At the r2SCAN + SOC + Boltzmann transport with a constant mean free path level, Zr$_{5}$Pb$_{3}$Si (space group P6$_{3}$/mcm, hexagonal) (at the r2SCAN equilibrium geometry) (remark: not checked against measurements) shows a relative resistivity change in a transverse magnetic field (orbital effect, averaged over three axes, B times mean free path of 100 T nm) of 3.5 %, a relative resistivity change in a transverse magnetic field (orbital effect, averaged over three axes, B times mean free path of 1000 T nm) of 79 %, a relative resistivity change from orbital motion in a longitudinal magnetic field, averaged over three axes at Bℓ = 100 T nm of 1.5 % and a relative resistivity change from orbital motion in a longitudinal magnetic field, averaged over three axes at Bℓ = 1000 T nm of 21 %.
According to r2SCAN + SOC + Boltzmann transport with a constant mean free path, Y$_{3}$ReB$_{7}$ (space group Cmcm, orthorhombic) (r2SCAN-relaxed structure, a < c < b) (remark: not checked against measurements) has a relative resistivity change in a transverse magnetic field (orbital effect, averaged over three axes, B times mean free path of 100 T nm) of 3.0 %, a relative resistivity change in a transverse magnetic field (orbital effect, averaged over three axes, B times mean free path of 1000 T nm) of 86 %, a relative resistivity change from orbital motion in a longitudinal magnetic field, averaged over three axes at Bℓ = 100 T nm of 1.4 % and a relative resistivity change from orbital motion in a longitudinal magnetic field, averaged over three axes at Bℓ = 1000 T nm of 26 %.
At the r2SCAN + Boltzmann transport with a constant mean free path level, SrPdSn$_{3}$ (space group I4mm, tetragonal) (at the r2SCAN equilibrium geometry) (remark: not checked against measurements) shows a relative resistivity change in a transverse magnetic field (orbital effect, averaged over three axes, B times mean free path of 100 T nm) of 2.7 %, a relative resistivity change in a transverse magnetic field (orbital effect, averaged over three axes, B times mean free path of 1000 T nm) of 59 %, a relative resistivity change from orbital motion in a longitudinal magnetic field, averaged over three axes at Bℓ = 100 T nm of 1.6 % and a relative resistivity change from orbital motion in a longitudinal magnetic field, averaged over three axes at Bℓ = 1000 T nm of 23 %.
At the LAK + Boltzmann transport with a constant mean free path level, Ni8Bi8SI (space group P4) (r2SCAN structure) (remark: not checked against measurements) shows a relative resistivity change in a transverse magnetic field (orbital effect, averaged over three axes, B times mean free path of 100 T nm) of 2.5 %, a relative resistivity change in a transverse magnetic field (orbital effect, averaged over three axes, B times mean free path of 1000 T nm) of 71 %, a relative resistivity change from orbital motion in a longitudinal magnetic field, averaged over three axes at Bℓ = 100 T nm of 0.92 % and a relative resistivity change from orbital motion in a longitudinal magnetic field, averaged over three axes at Bℓ = 1000 T nm of 18 %.
At the r2SCAN + Boltzmann transport with a constant mean free path level, Li2AgAl (space group F-43m) (r2SCAN structure) (remark: not checked against measurements) shows a relative resistivity change in a transverse magnetic field (orbital effect, averaged over three axes, B times mean free path of 100 T nm) of 0.47 %, a relative resistivity change in a transverse magnetic field (orbital effect, averaged over three axes, B times mean free path of 1000 T nm) of 17 %, a relative resistivity change from orbital motion in a longitudinal magnetic field, averaged over three axes at Bℓ = 100 T nm of 0.25 % and a relative resistivity change from orbital motion in a longitudinal magnetic field, averaged over three axes at Bℓ = 1000 T nm of 8.6 %.
According to r2SCAN + SOC + Boltzmann transport with a constant mean free path, YAgPb (space group P$\bar{6}$2m, hexagonal) (at the r2SCAN equilibrium geometry) (remark: not checked against measurements) has a relative resistivity change in a transverse magnetic field (orbital effect, averaged over three axes, B times mean free path of 100 T nm) of 3.7 %, a relative resistivity change in a transverse magnetic field (orbital effect, averaged over three axes, B times mean free path of 1000 T nm) of 110 %, a relative resistivity change from orbital motion in a longitudinal magnetic field, averaged over three axes at Bℓ = 100 T nm of 1.1 % and a relative resistivity change from orbital motion in a longitudinal magnetic field, averaged over three axes at Bℓ = 1000 T nm of 18 %.
At the LAK + Boltzmann transport with a constant mean free path level, ThCr2Si2-type BaRu$_{2}$As$_{2}$ (space group I4/mmm, tetragonal) (at the r2SCAN equilibrium geometry) (remark: not checked against measurements) shows a relative resistivity change in a transverse magnetic field (orbital effect, averaged over three axes, B times mean free path of 100 T nm) of 0.45 %, a relative resistivity change in a transverse magnetic field (orbital effect, averaged over three axes, B times mean free path of 1000 T nm) of 26 %, a relative resistivity change from orbital motion in a longitudinal magnetic field, averaged over three axes at Bℓ = 100 T nm of 0.14 % and a relative resistivity change from orbital motion in a longitudinal magnetic field, averaged over three axes at Bℓ = 1000 T nm of 4.7 %.
At the r2SCAN + SOC + Boltzmann transport with a constant mean free path level, A15 Mo$_{3}$Ge (at the r2SCAN equilibrium geometry) (remark: not checked against measurements) shows a relative resistivity change in a transverse magnetic field (orbital effect, averaged over three axes, B times mean free path of 100 T nm) of 2.0 %, a relative resistivity change in a transverse magnetic field (orbital effect, averaged over three axes, B times mean free path of 1000 T nm) of 37 %, a relative resistivity change from orbital motion in a longitudinal magnetic field, averaged over three axes at Bℓ = 100 T nm of 0.23 % and a relative resistivity change from orbital motion in a longitudinal magnetic field, averaged over three axes at Bℓ = 1000 T nm of 2.7 %.
At the r2SCAN + Boltzmann transport with a constant mean free path level, LaNiC$_{2}$ (space group Amm2, orthorhombic) (r2SCAN-optimized geometry with lattice parameters a < b < c) (remark: not checked against measurements) shows a relative resistivity change in a transverse magnetic field (orbital effect, averaged over three axes, B times mean free path of 100 T nm) of 0.39 %, a relative resistivity change in a transverse magnetic field (orbital effect, averaged over three axes, B times mean free path of 1000 T nm) of 23 %, a relative resistivity change from orbital motion in a longitudinal magnetic field, averaged over three axes at Bℓ = 100 T nm of 0.27 % and a relative resistivity change from orbital motion in a longitudinal magnetic field, averaged over three axes at Bℓ = 1000 T nm of 15 %.
At the r2SCAN + Boltzmann transport with a constant mean free path level, ScPtZn (space group Cmcm, orthorhombic) (r2SCAN-relaxed structure, a < c < b) (remark: not checked against measurements) shows a relative resistivity change in a transverse magnetic field (orbital effect, averaged over three axes, B times mean free path of 100 T nm) of 1.4 %, a relative resistivity change in a transverse magnetic field (orbital effect, averaged over three axes, B times mean free path of 1000 T nm) of 35 %, a relative resistivity change from orbital motion in a longitudinal magnetic field, averaged over three axes at Bℓ = 100 T nm of 0.70 % and a relative resistivity change from orbital motion in a longitudinal magnetic field, averaged over three axes at Bℓ = 1000 T nm of 19 %.
According to r2SCAN + SOC + Boltzmann transport with a constant mean free path, LiPtIn$_{2}$ (space group Fm$\bar{3}$m, cubic) (at the r2SCAN equilibrium geometry) (remark: not checked against measurements) has a relative resistivity change in a transverse magnetic field (orbital effect, averaged over three axes, B times mean free path of 100 T nm) of 0.56 %, a relative resistivity change in a transverse magnetic field (orbital effect, averaged over three axes, B times mean free path of 1000 T nm) of 22 %, a relative resistivity change from orbital motion in a longitudinal magnetic field, averaged over three axes at Bℓ = 100 T nm of 0.51 % and a relative resistivity change from orbital motion in a longitudinal magnetic field, averaged over three axes at Bℓ = 1000 T nm of 18 %.
According to HSE06 + Boltzmann transport with a constant mean free path, LaRh$_{3}$Si$_{2}$ (space group Imma, orthorhombic) (DFT-r2SCAN optimised structure, c$_{0}$ < a$_{0}$ < b$_{0}$) (remark: not checked against measurements) has a relative resistivity change in a transverse magnetic field (orbital effect, averaged over three axes, B times mean free path of 100 T nm) of 1.6 %, a relative resistivity change in a transverse magnetic field (orbital effect, averaged over three axes, B times mean free path of 1000 T nm) of 72 %, a relative resistivity change from orbital motion in a longitudinal magnetic field, averaged over three axes at Bℓ = 100 T nm of 0.50 % and a relative resistivity change from orbital motion in a longitudinal magnetic field, averaged over three axes at Bℓ = 1000 T nm of 11 %.
According to LAK + Boltzmann transport with a constant mean free path, Mo2SbS2 (space group P21/m) (r2SCAN structure, axes b < a < c) (remark: not checked against measurements) has a relative resistivity change in a transverse magnetic field (orbital effect, averaged over three axes, B times mean free path of 100 T nm) of 0.72 %, a relative resistivity change in a transverse magnetic field (orbital effect, averaged over three axes, B times mean free path of 1000 T nm) of 31 %, a relative resistivity change from orbital motion in a longitudinal magnetic field, averaged over three axes at Bℓ = 100 T nm of 0.42 % and a relative resistivity change from orbital motion in a longitudinal magnetic field, averaged over three axes at Bℓ = 1000 T nm of 15 %.
According to HSE06 + Boltzmann transport with a constant mean free path, YAgSn (space group P63mc) (r2SCAN structure) (remark: not checked against measurements) has a relative resistivity change in a transverse magnetic field (orbital effect, averaged over three axes, B times mean free path of 100 T nm) of 1.3 %, a relative resistivity change in a transverse magnetic field (orbital effect, averaged over three axes, B times mean free path of 1000 T nm) of 91 %, a relative resistivity change from orbital motion in a longitudinal magnetic field, averaged over three axes at Bℓ = 100 T nm of 0.20 % and a relative resistivity change from orbital motion in a longitudinal magnetic field, averaged over three axes at Bℓ = 1000 T nm of 6.2 %.
According to r2SCAN + SOC + Boltzmann transport with a constant mean free path, Li2AuSb (space group F-43m) (r2SCAN structure) (remark: not checked against measurements; the lattice has imaginary phonons at 295 K in one or more functionals) has a relative resistivity change in a transverse magnetic field (orbital effect, averaged over three axes, B times mean free path of 100 T nm) of 5.2 %, a relative resistivity change in a transverse magnetic field (orbital effect, averaged over three axes, B times mean free path of 1000 T nm) of 210 %, a relative resistivity change from orbital motion in a longitudinal magnetic field, averaged over three axes at Bℓ = 100 T nm of 4.6 % and a relative resistivity change from orbital motion in a longitudinal magnetic field, averaged over three axes at Bℓ = 1000 T nm of 120 %.
According to HSE06 + Boltzmann transport with a constant mean free path, LaNiSi2 (space group Cmcm) (r2SCAN structure, axes c < a < b) (remark: not checked against measurements) has a relative resistivity change in a transverse magnetic field (orbital effect, averaged over three axes, B times mean free path of 100 T nm) of 2.1 %, a relative resistivity change in a transverse magnetic field (orbital effect, averaged over three axes, B times mean free path of 1000 T nm) of 41 %, a relative resistivity change from orbital motion in a longitudinal magnetic field, averaged over three axes at Bℓ = 100 T nm of 0.90 % and a relative resistivity change from orbital motion in a longitudinal magnetic field, averaged over three axes at Bℓ = 1000 T nm of 16 %.
According to LAK + Boltzmann transport with a constant mean free path, fcc Ir (space group Fm-3m) (r2SCAN structure) (remark: not checked against measurements) has a relative resistivity change in a transverse magnetic field (orbital effect, averaged over three axes, B times mean free path of 100 T nm) of 0.39 %, a relative resistivity change in a transverse magnetic field (orbital effect, averaged over three axes, B times mean free path of 1000 T nm) of 15 %, a relative resistivity change from orbital motion in a longitudinal magnetic field, averaged over three axes at Bℓ = 100 T nm of 0.15 % and a relative resistivity change from orbital motion in a longitudinal magnetic field, averaged over three axes at Bℓ = 1000 T nm of 5.8 %.
At the r2SCAN + Boltzmann transport with a constant mean free path level, Zr$_{5}$Sn$_{3}$S (space group P6$_{3}$/mcm, hexagonal) (at the r2SCAN equilibrium geometry) (remark: not checked against measurements) shows a relative resistivity change in a transverse magnetic field (orbital effect, averaged over three axes, B times mean free path of 100 T nm) of 2.8 %, a relative resistivity change in a transverse magnetic field (orbital effect, averaged over three axes, B times mean free path of 1000 T nm) of 58 %, a relative resistivity change from orbital motion in a longitudinal magnetic field, averaged over three axes at Bℓ = 100 T nm of 1.6 % and a relative resistivity change from orbital motion in a longitudinal magnetic field, averaged over three axes at Bℓ = 1000 T nm of 27 %.
At the LAK + Boltzmann transport with a constant mean free path level, monoclinic CoSb$_{2}$ (space group P2$_{1}$/c, monoclinic) (r2SCAN-relaxed structure, b < a < c) (remark: not checked against measurements; its Fermi surface is small, so slight doping could change this greatly) shows a relative resistivity change in a transverse magnetic field (orbital effect, averaged over three axes, B times mean free path of 100 T nm) of 2.9 %, a relative resistivity change in a transverse magnetic field (orbital effect, averaged over three axes, B times mean free path of 1000 T nm) of 140 %, a relative resistivity change from orbital motion in a longitudinal magnetic field, averaged over three axes at Bℓ = 100 T nm of 0.89 % and a relative resistivity change from orbital motion in a longitudinal magnetic field, averaged over three axes at Bℓ = 1000 T nm of 18 %.
At the HSE06 + Boltzmann transport with a constant mean free path level, Mg$_{2}$Cu$_{3}$Si (space group P6$_{3}$/mmc, hexagonal) (at the r2SCAN equilibrium geometry) (remark: not checked against measurements) shows a relative resistivity change in a transverse magnetic field (orbital effect, averaged over three axes, B times mean free path of 100 T nm) of 2.1 %, a relative resistivity change in a transverse magnetic field (orbital effect, averaged over three axes, B times mean free path of 1000 T nm) of 50 %, a relative resistivity change from orbital motion in a longitudinal magnetic field, averaged over three axes at Bℓ = 100 T nm of 0.75 % and a relative resistivity change from orbital motion in a longitudinal magnetic field, averaged over three axes at Bℓ = 1000 T nm of 19 %.
At the r2SCAN + Boltzmann transport with a constant mean free path level, Mo$_{6}$SbS$_{8}$ (space group R$\bar{3}$, rhombohedral) (at the r2SCAN equilibrium geometry) (remark: not checked against measurements) shows a relative resistivity change in a transverse magnetic field (orbital effect, averaged over three axes, B times mean free path of 100 T nm) of 1.8 %, a relative resistivity change in a transverse magnetic field (orbital effect, averaged over three axes, B times mean free path of 1000 T nm) of 44 %, a relative resistivity change from orbital motion in a longitudinal magnetic field, averaged over three axes at Bℓ = 100 T nm of 0.97 % and a relative resistivity change from orbital motion in a longitudinal magnetic field, averaged over three axes at Bℓ = 1000 T nm of 24 %.
At the r2SCAN + SOC + Boltzmann transport with a constant mean free path level, Ni$_{2}$HfSb (space group P6$_{3}$/mmc, hexagonal) (at the r2SCAN equilibrium geometry) (remark: not checked against measurements) shows a relative resistivity change in a transverse magnetic field (orbital effect, averaged over three axes, B times mean free path of 100 T nm) of 1.3 %, a relative resistivity change in a transverse magnetic field (orbital effect, averaged over three axes, B times mean free path of 1000 T nm) of 38 %, a relative resistivity change from orbital motion in a longitudinal magnetic field, averaged over three axes at Bℓ = 100 T nm of 0.36 % and a relative resistivity change from orbital motion in a longitudinal magnetic field, averaged over three axes at Bℓ = 1000 T nm of 11 %.
At the HSE06 + Boltzmann transport with a constant mean free path level, NiAs-type PtSb (space group P6$_{3}$/mmc, hexagonal) (at the r2SCAN equilibrium geometry) (remark: not checked against measurements) shows a relative resistivity change in a transverse magnetic field (orbital effect, averaged over three axes, B times mean free path of 100 T nm) of 1.7 %, a relative resistivity change in a transverse magnetic field (orbital effect, averaged over three axes, B times mean free path of 1000 T nm) of 38 %, a relative resistivity change from orbital motion in a longitudinal magnetic field, averaged over three axes at Bℓ = 100 T nm of 0.60 % and a relative resistivity change from orbital motion in a longitudinal magnetic field, averaged over three axes at Bℓ = 1000 T nm of 12 %.
According to r2SCAN + SOC + Boltzmann transport with a constant mean free path, Nb$_{3}$Si (space group I$\bar{4}$, tetragonal) (at the r2SCAN equilibrium geometry) (remark: not checked against measurements) has a relative resistivity change in a transverse magnetic field (orbital effect, averaged over three axes, B times mean free path of 100 T nm) of 4.1 %, a relative resistivity change in a transverse magnetic field (orbital effect, averaged over three axes, B times mean free path of 1000 T nm) of 86 %, a relative resistivity change from orbital motion in a longitudinal magnetic field, averaged over three axes at Bℓ = 100 T nm of 1.6 % and a relative resistivity change from orbital motion in a longitudinal magnetic field, averaged over three axes at Bℓ = 1000 T nm of 26 %.